* α-cristobalite SiO2(101) with 4.9 single silanols per nm², band of the C-H stretch of CH bonded to two C and O (3 modes per cell) at the reacting site after the step O-H* + Hf(OiPr)4 → O-Hf(OiPr)3* + iPrOH, 1.6 nm² cell: PBEsol (remark: another conformer than in r2SCAN+rVV10; the product may have lower forms) mean length of the stretching bonds 1.111 Å